r2SCAN meta-GGA predicts that (010) surface of MnP-type PtSi after random deposition of 8.2 O atoms per nm² and annealing (mean of 2 samples, 134 Å² surface cell) has a mean Pt–O bond distance across the interface between added atoms and substrate of 2.10 Å and a mean Si–O bond distance across the interface between added atoms and substrate of 1.63 Å.